Calculated properties

compound & space group & system & theory & remark & result \\
\hline
wolframite NiWO$_{4}$ & - & neutral nickel vacancy (V$_{\mathrm{Ni}}$), 24 atoms/cell & r2SCAN+rVV10 & not the ground state & M$_{tot}$ per cell 4 μ_B; largest local spin magnetic moment μ$_{spin}$ 1.432 μ_B \\
ScAlO3 & R3c & neutral Al vacancy, 40-atom cell, from the pure elements & r2SCAN meta-GGA & - & ΔE$_{f}$ 12.91 eV \\
FeCoPtNi & R3m, no. 160 & - & GGA-PBE & - & density of electronic states g(E) within roughly 0.4 eV on either side of the Fermi level 1.108 states/eV per atom; spin polarization P close to the Fermi level -66.23 %; largest local spin magnetic moment μ$_{spin}$ 2.764 μ_B \\
Se$_{2}$S & C2, no. 5 & - & PBE+D3(BJ) & - & bulk modulus B 22 GPa \\